Computed values

r2SCAN with HSE06 band edges gives V_{Cl} in monoclinic Tm4O4(BO3)Cl (P21/c) (remark: further charges may be stable) a zero-phonon energy for hole capture at a centre of charge 0 of 4.78 eV, an E_rel (h⁺ capture at q = 0) of 1.01 eV, an average phonon energy ⟨ħω⟩ for hole trapping at a defect of charge 0 of 48 meV, a lower bound on the HR factor for hole capture at charge 0 of 21.1, a classical barrier ΔEb for non-radiative hole capture in the 0 charge state of 3.51 eV and a luminescence peak if a centre of charge 0 captures a hole radiatively of 3.77 eV.